Computed values

formula, system, theory, remark, result
Ge + In system (two neutral atoms in free space), "lowest-energy state found, with respect to the isolated atoms", scalar-relativistic ωB97M-V, not checked against measurements, interaction energy (0.8 Å apart) 459.5 eV; interaction energy (0.9 Å apart) 285.7 eV; interaction energy (1 Å apart) 176.3 eV; interaction energy (1.1 Å apart) 109.7 eV; interaction energy (1.2 Å apart) 69.22 eV; interaction energy (1.3 Å apart) 44.32 eV
atomic chlorine on the silicon-terminated (112) face of tetragonal MoSi2 precovered with oxygen at 12.1 atoms/nm², surface cell area 1.24 nm², rev-vdW-DF2, this method missed its lab check on clean surfaces; the surface itself rearranges; the layer has a lower arrangement that the search missed; may include a further rebuilding of the surface, adsorption energy (negative if bound) -3.42 eV; change in adsorption energy from the clean surface (positive if weaker) 0.36 eV